{"formula": "B2Al4PAs5", "sg": "Cm", "xc": "DFT (r2SCAN)", "remark": "doubtful: it includes the strain energy of another functional's geometry", "ΔEf [eV/atom]": -0.30}
{"formula": "Y2Ge2O5", "sg": "P-3m1, #164", "xc": "SevenNet-l3i5 (machine-learned potential)", "remark": "doubtful: it includes the strain energy of another functional's geometry", "ΔEf [eV/atom]": -2.08}